{"formula": "a-InGaZnO4", "case": "In atom (neighbours O at 2.02, 2.08, 2.08 and 2.18 Å; nearest metal Ga at 3.32 Å; 4.49 Å from the defect) at an O vacancy holding one H (charge 0; as H on metal; the missing O was bonded to 1 In, 1 Ga and 1 Zn; nearest metals Ga at 1.6 Å, In at 1.8 Å, Ga at 2.6 Å, Ga at 3.5 Å and Ga at 3.6 Å)", "xc": "LAK on r2SCAN geometries", "remark": "not checked against measurements; a learned potential made the glass; the structure isn't a minimum in HSE06; the isotropic part lacks core polarization; this form is never the stable one in HSE06", "A_iso(¹¹⁵In) [MHz]": 28.8, "smallest-magnitude principal value of the ¹¹⁵In hyperfine tensor [MHz]": 26.3, "intermediate-magnitude principal value of the ¹¹⁵In hyperfine tensor [MHz]": 26.8, "principal hyperfine parameter Aii of ¹¹⁵In (largest in magnitude) [MHz]": 33.3}